Computed values

[DFT (PBEsol)] AuTlSe2 [I-4m2, #119], (1 0 0) facet, 9.1 Å film (remark: doubtful: the cells may differ in a second way, such as a distortion that only some of them made, so their differences needn't come from the stated change): work function = 4.6 eV
[DFT (PBEsol)] ordered Ta0.5Nb0.5P [Pmm2, #25], (0 1 0) facet, 11.6 Å film: work function = 4.6 eV
[DFT (PBEsol)] Nb3V [Pmma], (100) surface, 6.4 Å film: work function = 3.8 eV
[DFT (PBEsol)] TiNbRu4Al2 [R-3m], (11-20) surface, 8.6 Å film: work function = 4.7 eV